Simulation summary

Calculations on SrCaZnAs2 (space group Cmc21) with rev-vdW-DF2 yield an average electron effective mass of 0.10 m_e.
Calculations on LiIrO2 (space group P-3m1) with DFT-LDA yield an average electron effective mass of 0.75 m_e.
Calculations on HgIn4Sb4Se (space group R3m) with HISS yield an average electron effective mass of 0.04 m_e.
With DFT (PBEsol), we obtain for Na2YBiO4 (space group P2/m) an average electron effective mass of 0.45 m_e.
With HSE06 hybrid DFT, we obtain for Ca2C3 (space group C2/m) an average electron effective mass of 0.51 m_e.
With optB88-vdW, we obtain for Li2TeBr6 (space group P-31m) an average electron effective mass of 0.66 m_e.
Calculations on LiH3SO (space group C2/m) with r2SCAN-L yield an average electron effective mass of 0.54 m_e.
With DFT-LDA, we obtain for SnHfSi2O8 (space group Cmmm) an average electron effective mass of 0.43 m_e.
With LAK, we obtain for Ba3Mg3AsN2H3 (space group R3) an average electron effective mass of 0.54 m_e.
With DFT (PBEsol), we obtain for LaBiO2Se (space group P2_1/m) (remark: doubtful) an average electron effective mass of 0.83 m_e.
Calculations on KNaMg2As2 (space group P4mm) with DFT-LDA yield an average electron effective mass of 0.13 m_e.
Calculations on Ca3Mg2Cu2As4 (space group P-3m1) with r2SCAN meta-GGA yield an average electron effective mass of 0.43 m_e.